[r2SCAN+rVV10] fluorinated wurtzite ZnO (10-10) surface with an F coverage of 11.9 nm⁻², top Zn atom (originally bonded to 4 F and 1 O) carrying 2 Cl (the surface has 2 F fewer), surface area of 1.34 nm² per cell (remark: a state may be metastable; the surface is metastable, as it has a lower form): net Bader charge on the Zn atom = 1.31 e, total Bader charge of the ligands = -1.15 e, Zn atom outward displacement = 0.06 Å, shortest Zn–surface bond length = 1.99 Å, number of remaining Zn–surface bonds = 3
[r2SCAN meta-GGA] HfZrO4 (P21), Zn on Hf's site, an ordered alloy (remark: this charge state isn't settled): Bader charge of the Zn atom in charge state +1 = 1.42 e
[r2SCAN+rVV10] (110)-oriented ZnF2 surface, top Zn atom (originally bonded to 5 F) carrying 1 I (the surface has 1 F fewer), surface area of 1.65 nm² per cell: net Bader charge on the Zn atom = 1.41 e, Zn atom outward displacement = 0.12 Å, shortest Zn–surface bond length = 2.04 Å, number of remaining Zn–surface bonds = 5
[r2SCAN meta-GGA] monoclinic Al7 B1 N8 (#8), zinc-on-aluminum substitution (Zn_{Al}), ordered-alloy cell, site 4b, N coordination number 4, mean interatomic distance to these N atoms 1.90 Å: Bader charge of the Zn atom in charge state +3 = 1.11 e, Bader charge of the Zn atom in charge state +2 = 1.11 e, Bader charge of the Zn atom in charge state -1 = 1.08 e
[r2SCAN meta-GGA] Y3Al5O12 garnet, zinc interstitial (Zn_{i}): Bader charge of the Zn atom in charge state +2 = 1.26 e, Bader charge of the Zn atom in charge state +1 = 0.74 e, Bader charge of the Zn atom in charge state 0 = 0.07 e
[r2SCAN meta-GGA] Aurivillius-phase SrBi2Ta2O9 (#36), zinc-on-tantalum substitution (Zn_{Ta}) (remark: this charge state isn't settled): Bader charge of the Zn atom in charge state +2 = 1.40 e, Bader charge of the Zn atom in charge state +1 = 1.40 e, Bader charge of the Zn atom in charge state 0 = 1.40 e, Bader charge of the Zn atom in charge state -3 = 1.41 e
[r2SCAN+rVV10] GaN (000-1) surface, 2×2, Ga adatoms, otherwise adsorbate-free, neutral Zn atom on Ga's site, A = 1.05 nm² per surface cell (remark: the polar slab has an unscreened field): Bader charge of the Zn atom (in an adatom's place) = 1.04 e, Bader charge of the Zn atom (in the second atomic layer) = 1.19 e, Bader charge of the Zn atom (in the fourth atomic layer) = 1.12 e, Bader charge of the Zn atom (in the sixth atomic layer) = 1.14 e
[r2SCAN meta-GGA] beta-Ga2O3, zinc interstitial (Zn_{i}): Bader charge of the Zn atom in charge state +2 = 1.30 e
[r2SCAN meta-GGA] bixbyite In2O3 (#206), zinc-on-indium substitution (Zn_{In}), Wyckoff 24d, CN = 6 (O), d_avg = 2.19 Å (remark: this charge state isn't settled): Bader charge of the Zn atom in charge state +3 = 1.45 e
[r2SCAN+rVV10] δ-ZnCl2(100) surface, top Zn atom (originally bonded to 4 Cl) carrying 1 C2H5 (the surface has 1 Cl fewer), surface area of 1.82 nm² per cell: net Bader charge on the Zn atom = 1.07 e, total Bader charge of the ligands = -0.35 e, Zn atom outward displacement = 0.16 Å, shortest Zn–surface bond length = 2.34 Å, number of remaining Zn–surface bonds = 3
[r2SCAN+rVV10] greenockite (CdS), zinc-on-cadmium substitution (Zn_{Cd}): Bader charge of the Zn atom in charge state 0 = 0.98 e